First-principles data

F10SbTa (space group P-1); r²SCAN+rVV10 shifted to the HSE06 gap; n(589 nm) at 25° from the b axis: 1.49; principal refractive index at 589 nm (4° from a): 1.50; refractive index at 589 nm at 26° to the c axis: 1.53
AgMoBrCl6 (space group P1); r²SCAN+rVV10; electron effective mass me* at 18° from c: 1.2 m0; CB effective mass me* at 7° from the a* direction: 2.6 m0; electron effective mass at 23° from the normal to the ac plane: 3.3 m0
IrNbNiRu (space group Pmmm); r2SCAN; interband imaginary permittivity ε″ at 3 eV: 28; interband imaginary permittivity ε″ at 5 eV: 9.6
Co2PtSc6 (space group Immm); r2SCAN; compression modulus: 88 GPa
BaO5PdY2 (space group P4/mbm); r²SCAN shifted to the HSE06 gap; zero-frequency electronic refractive index: 2.14; electronic contribution to the dielectric constant: 4.56; refractive index at a wavelength of 589 nm: 2.19; birefringence in the long-wavelength limit: 0.082; birefringence Δn at 589 nm: 0.098; νd: 29
Br4ClFr5 (space group Immm); r²SCAN+rVV10 shifted to the HSE06 gap; absorption threshold for vertical transitions at α = 1 μm⁻¹: 5.15 eV; calculated absorption edge offset above Eg: 0.14 eV; absorption threshold for vertical transitions at α = 10 μm⁻¹: 6.01 eV; direct-transition absorption coefficient α(589 nm): 0.00 per μm; theoretical maximum power conversion efficiency of a 0.5 μm thick solar cell from direct absorption: 0.0 %
Ba3Ge2Sb2 (space group Immm); r²SCAN+rVV10; ρ × λ (worst axis): 63.5 ×10⁻¹⁶ Ω m²
Ag2Cu3Pd6 (space group R-3m); r2SCAN; unscreened Drude plasma energy: 6.10 eV; smallest principal Drude plasma energy ħω_p: 5.00 eV; negative of the ratio of the real to the imaginary part of the permittivity at 633 nm: 0.60; absorptance averaged over the solar spectrum in the opaque limit: 31 %; light transmittance τv of a 10 nm layer: 28 %; spectral width of the hyperbolic regime: 0.00 eV